Simulation summary

r²SCAN gives an H atom (neighbours Ga at 1.57 Å (which has 3 O); nearest O at 2.46 and 2.60 Å) at an O vacancy holding one H (charge 0; as H on metal; the missing O was bonded to 2 In and 1 Ga; nearest metals Ga at 2.1 Å, Ga at 2.3 Å, In at 2.5 Å, In at 2.7 Å and In at 3.4 Å) in amorphous InGaZnO4 (a-InGaZnO4) (remark: not checked against measurements; a learned potential made the glass; it may ionize in a larger cell; this form is never the stable one in HSE06) an isotropic ¹H HFCC of 18.5 MHz, an A_min(¹H) (hyperfine principal value of smallest magnitude) of 17.9 MHz, a principal ¹H hyperfine coupling constant of intermediate magnitude of 18.1 MHz and a ¹H hyperfine interaction along the principal axis of strongest coupling of 19.5 MHz.